First-principles data

At the vdW-DF2 level, the neutral O vacancy in K3ReC4N4O2 (P-1) (28-atom cell, from the pure elements) (remark: doubtful: it includes the strain energy of another functional's geometry) shows a formation energy of 4.3 eV.
At the r2SCAN meta-GGA level, neutral antisite Se on the S sublattice in ordered Cs2S0.5Se0.5 (R-3m) (24-atom cell, from the pure elements) shows a formation energy of -0.1 eV.
According to SG4, the neutral Ta vacancy (site 1 of 4) in Ta15Ru (Pm-3m) (32-atom cell, Ru-rich) (remark: doubtful: it includes the strain energy of another functional's geometry) has a formation energy of 3.9 eV.
According to r2SCAN meta-GGA, a neutral In vacancy in Zr2PtPdCu2In2 (P-4m2) (32-atom cell, from the pure elements) has a formation energy of 1.5 eV.